We ran DFT (PBEsol) on Mg2AgSn2 (I41/amd) (+1.5% biaxial strain in the (100) plane) (remark: doubtful) and found that its strain energy is 2.975 meV/atom.

We ran DFT-LDA on monoclinic In₃AlN₄ (No. 8) (-2.25% (010) biaxial strain) and found that its strain energy is 12.06 meV/atom and its average in-plane normal stress (+ tensile, − compressive) is -5.990 GPa.

We ran SevenNet-0+D3(BJ) (machine-learned potential) on monoclinic ScB₇N₈ (No. 8) (+2% uniaxial strain parallel to [010]) and found that its strain energy is 6.357 meV/atom and its uniaxial stress (tension positive) is 10.89 GPa.

When C15 Al₂Y (+1% (001) biaxial strain) is calculated with PET-OMAD-S (machine-learned potential), the strain energy is 2.060 meV/atom and the average in-plane normal stress (+ tensile, − compressive) is 1.662 GPa.